DFT results

r²SCAN gives NaAlPb₂O₆ (space group No. 146) a calculated largest energy gap near the Fermi level of 0.983 eV and a calculated energy gap between occupied and unoccupied states of 0.983 eV.